DFT results

| Crystal | Symmetry | Theory | Result |
|---|---|---|---|
| monoclinic manganese chromium selenide MnCrSe$_2$ | C2/m, #12 | r2SCAN meta-GGA | average volume per atom 19.8 A^3/atom |
| triclinic potassium vanadium oxide K$_3$V$_5$O$_{14}$ | P-1, #2 | HSE06 hybrid DFT | calculated band gap 3.66 eV |